At the r²SCAN level, Rh transport along the (10-11)/[1-210] symmetric tilt grain boundary in hexagonal close-packed Ru (remark: this method missed its lab check) shows an energy of the substitutional Rh above the most stable state of Rh there of 0.00 eV and an energy of the pair of substitutional Rh and a vacancy on Ru sites above the most stable state of Rh there of 1.85 eV.